DFT results

At the PBEsol level, orthorhombic TiNbSi$_{4}$ in F222 (-1.2% [010] uniaxial strain) shows a density of states within about 0.2 eV of the Fermi energy of 0.257 states/eV per atom, a ΔE vs. the undeformed cell of 2.295 meV atom⁻¹ and a σ$_{uniaxial}$ (tensile > 0) of -4.097 GPa.
According to r²SCAN, face-centered cubic Ta has a density of states within about 0.2 eV of the Fermi energy of 1.107 states/eV per atom and an average band velocity magnitude at E$_{F}$ of 5.852 10⁵ m/s.
At the optB88-vdW level, tetragonal SrAg$_{4}$Ge$_{3}$ in P4/mmm shows a density of states within about 0.2 eV of the Fermi energy of 0.388 states/eV per atom.
According to LDA, MnRh2Al4 in R-3m has a density of states within about 0.2 eV of the Fermi energy of 0.371 states/eV per atom, a spin polarisation near the Fermi level of -21.55 % and a largest on-site spin moment of 2.794 μB.
According to LDA, V2Sn in Cmcm (on the lattice of V2Al) has a density of states within about 0.2 eV of the Fermi energy of 0.606 states/eV per atom.
According to vdW-DF-C09, rhombohedral La$_{2}$Ir in R-3m has a density of states within about 0.2 eV of the Fermi energy of 1.006 states/eV per atom and an average band velocity magnitude at E$_{F}$ of 4.048 10⁵ m/s.
According to r²SCAN, monoclinic V$_{2}$Re$_{2}$Mo$_{3}$ in C2/m has a density of states within about 0.2 eV of the Fermi energy of 0.571 states/eV per atom.
At the HSE06 level, cubic Pt in Fm-3m (-3.6% [001] uniaxial strain) (remark: doubtful: the run may have ended in a false, metastable or unconverged electronic or spin state) shows a density of states within about 0.2 eV of the Fermi energy of 1.294 states/eV per atom and an average band velocity magnitude at E$_{F}$ of 5.797 10⁵ m/s.
At the r²SCAN level, tetragonal Nb$_{2}$Co$_{3}$Al$_{3}$ in P4mm (+2.25% [110] uniaxial strain) shows a density of states within about 0.2 eV of the Fermi energy of 0.671 states/eV per atom, a ΔE vs. the undeformed cell of 5.377 meV atom⁻¹ and a σ$_{uniaxial}$ (tensile > 0) of 5.715 GPa.
At the WC level, monoclinic Ga$_{3}$AlN$_{3}$Sb in Pm shows a density of states within about 0.2 eV of the Fermi energy of 0.184 states/eV per atom.
According to LDA, tetragonal LaPdGa$_{2}$Si in I4mm has a density of states within about 0.2 eV of the Fermi energy of 0.351 states/eV per atom.
According to mBEEF, trigonal Rh$_{3}$Zn$_{2}$Sb in P-3m1 (-2.4% [11-20] uniaxial strain) has a density of states within about 0.2 eV of the Fermi energy of 0.366 states/eV per atom.